formula & space group & system & functional & result \\
\hline
In4NSb3 & Pmm2 & - & PET-OMAD-S (machine-learned potential) & energy of formation 0.1 eV/atom \\
monoclinic ZrTe2S6 & C2/m, No. 12 & (001)-plane biaxial strain: -1% & rVV10 & volume 25 Å³/atom \\
orthorhombic TaRu & Cmmm, No. 65 & - & r2SCAN-L & calculated band gap 0.0 eV \\
SnSi7C8 & R3m & - & DFT (r2SCAN) & volume 11 Å³/atom \\